DFT results

Calculations on an ordered monolayer of the phosphonic acid C11H26NO3P (R-PO(OH)2 → RPO3H* + H*, R = 11-aminoundecyl, H* on a surface anion) on bare monoclinic HfO2(-111) with optB88-vdW on rev-vdW-DF2 geometries (remark: this kind of calculation missed its lab check; at one density or more, a proton has passed between the heads, so the equation gives their average form; at one density or more, protons moved, so the layer isn't quite the equation's product) yield a packing density with the lower energy per molecule (2.29 vs. 4.58) of 2.29 molecules/nm². With optB88-vdW on rev-vdW-DF2 geometries, we obtain for an ordered monolayer of the thiol C6H6S (R-SH → RS* + ½ H2, R = phenyl) on clean W(110) single-crystal surface (remark: this kind of calculation missed its lab check) an energetically most favorable coverage on a per-molecule basis (out of 3.54, 4.04 and 4.72) of 3.54 molecules/nm². Calculations on an ordered monolayer of the phosphonic acid C18H39O3P (R-PO(OH)2 → RPO3H* + H*, R = octadecyl, H* on a surface anion) on bare wurtzite ZnO(10-10) with r²SCAN+rVV10 on rev-vdW-DF2 geometries (remark: this kind of calculation missed its lab check; at one density or more, a proton has passed between the heads, so the equation gives their average form; at one density or more, protons moved, so the layer isn't quite the equation's product) yield an energetically most favorable coverage on a per-molecule basis (out of 2.39, 2.98 and 3.98) of 2.98 molecules/nm². With optB88-vdW on rev-vdW-DF2 geometries, we obtain for an ordered monolayer of the thiol C6HF5S (R-SH → RS* + H*, R = pentafluorophenyl, H* on a surface anion) on bare (0001) surface of α-Al2O3 (remark: this kind of calculation missed its lab check; at one density or more, a surface atom has sunk, which raises the work function, and another form may be as low) an energetically most favorable coverage on a per-molecule basis (out of 2.04, 2.56 and 3.41) of 2.04 molecules/nm². Calculations on an ordered monolayer of the phosphonic acid C18H39O3P (R-PO(OH)2 → RPO3H* + ½ H2, R = octadecyl) on clean Ta(110) single-crystal surface with r²SCAN+rVV10 on rev-vdW-DF2 geometries (remark: this kind of calculation missed its lab check) yield an energetically most favorable coverage on a per-molecule basis (out of 3.72, 4.35 and 5.21) of 3.72 molecules/nm². Calculations on an ordered monolayer of the alkene C8H8 (Si-H* + R-CH=CH2 → Si-CH2CH2R*, R = phenyl) on Si(111):H (1 H per topmost Si) with rev-vdW-DF2 (remark: this kind of calculation missed its lab check) yield an energetically most favorable coverage on a per-molecule basis (out of 3.13, 3.91 and 5.21) of 3.91 molecules/nm². With r²SCAN+rVV10 on rev-vdW-DF2 geometries, we obtain for an ordered monolayer of the sulfonic acid C4H10O3S (R-SO3H → RSO3* + ½ H2, R = butyl) on clean Ru(0001) single-crystal surface (remark: this kind of calculation missed its lab check) an energetically most favorable coverage on a per-molecule basis (out of 3.17, 3.97 and 4.54) of 4.54 molecules/nm². Calculations on an ordered monolayer of the carboxylic acid C13H10O2 (R-COOH → RCOO* + ½ H2, R = biphenyl-4-yl) on clean Mo(110) single-crystal surface with BEEF-vdW on rev-vdW-DF2 geometries (remark: this kind of calculation missed its lab check; at one density or more, a carboxylate has bent over, and binds through its carbon too) yield an energetically most favorable coverage on a per-molecule basis (out of 3.58, 4.09 and 4.77) of 4.77 molecules/nm². With BEEF-vdW on rev-vdW-DF2 geometries, we obtain for an ordered monolayer of the phosphonic acid C12H27O3P (R-PO(OH)2 → RPO3H* + H*, R = dodecyl, H* on a surface anion) on bare (001)-oriented monoclinic WO3 surface (remark: this kind of calculation missed its lab check; at one density or more, protons moved, so the layer isn't quite the equation's product) a packing density with the lower energy per molecule (1.84 vs. 3.69) of 1.84 molecules/nm². With BEEF-vdW on rev-vdW-DF2 geometries, we obtain for an ordered monolayer of the sulfonic acid C12H26O3S (R-SO3H → RSO3* + H*, R = dodecyl, H* on a surface anion) on pristine (101) face of TiO2 in the anatase structure (remark: this kind of calculation missed its lab check) an energetically most favorable coverage on a per-molecule basis (out of 2.58, 3.45 and 5.17) of 2.58 molecules/nm². Calculations on an ordered monolayer of the alkyne C10H18 (R-C≡CH → RCC* + ½ H2, R = octyl) on clean Co(0001) single-crystal surface with BEEF-vdW on rev-vdW-DF2 geometries (remark: this kind of calculation missed its lab check) yield an energetically most favorable coverage on a per-molecule basis (out of 3.81, 4.76 and 5.44) of 3.81 molecules/nm². With optB88-vdW on rev-vdW-DF2 geometries, we obtain for an ordered monolayer of the thiol C6H6S (R-SH → RS* + ½ H2, R = phenyl) on clean (100) facet of TiN (remark: this kind of calculation missed its lab check) an energetically most favorable coverage on a per-molecule basis (out of 3.2, 3.74 and 4.48) of 3.20 molecules/nm².